Computed values

| Crystal | Space group | System | Theory | Remark | Result |
|---|---|---|---|---|---|
| ZrTiSi(100) surface | P4/nmm, tetragonal | 3.8 Å slab | DFT (r2SCAN) | - | electronic DOS in a window of about ±0.2 eV centered on the Fermi energy 1.464 states/eV per atom |
| PbSn5Se5S | Cm, monoclinic | - | DFT (PBEsol) | - | ΔH_f -0.46 eV atom⁻¹ |
| ScInAl2N4 | P3m1, trigonal | - | DFT (r2SCAN) | - | a-axis lattice constant 3.310 Å; cell parameter along the c axis 10.69 Å |
| D022 VAl3 | I4/mmm, tetragonal | substitutional iridium on the vanadium site (Ir_V), site fraction 1/9 | DFT (r2SCAN) | - | electronic DOS in a window of about ±0.4 eV centered on the Fermi energy 0.271 states/eV per atom |
| WIr8(001) surface | I4/mmm, tetragonal | 5.8 Å slab | DFT (r2SCAN) | - | nearest-neighbor distance averaged over all atoms 2.644 Å; film thickness measured between the outermost atomic centers 3.712 Å; smallest interatomic separation 2.622 Å |
| Hf2AlC MAX phase | P6_3/mmc, hexagonal | - | DFT (PBEsol) | - | cell volume per atom 16.3 Å³ per atom |
| ZrTi2Sn2Se10 | C2/m, monoclinic | two-dimensional (2D) nanosheet, 2-layer slab | r²SCAN+D3(BJ) | - | nearest-neighbor distance averaged over all atoms 2.608 Å; thickness d from the bottommost to the topmost atom 9.423 Å; mean layer spacing 6.175 Å |
| MgSnSi2O7 | C2, monoclinic | substitutional aluminum on the silicon site (Al_Si), site fraction 1/6 | DFT (r2SCAN) | - | net spin magnetisation per cell 1 Bohr magnetons; maximum atom-resolved spin moment 0.379 Bohr magnetons |
| LuCuCoP2 | I-4m2, tetragonal | - | MACE-MPA-0 (machine-learned potential) | without LO-TO splitting | highest phonon wavenumber at q = 0 (without LO–TO splitting) 359 cm⁻¹ |
| C15 TaV2 | - | substitutional manganese on the vanadium site (Mn_V), site fraction 1/16 | hybrid DFT (HSE06) | - | electronic DOS in a window of about ±0.4 eV centered on the Fermi energy 0.884 states/eV per atom |
| GaAl2P2Sb | I-4m2, tetragonal | - | DFT (PBEsol) | - | elastic-constant Debye temperature T_D 380.2 K |
| NbVFe2(110) surface | P4/mmm, tetragonal | 7.9 Å slab | DFT (PBEsol) | doubtful | electronic DOS in a window of about ±0.2 eV centered on the Fermi energy 1.147 states/eV per atom; spin polarization around the Fermi energy -24.86 %; maximum atom-resolved spin moment 1.115 Bohr magnetons |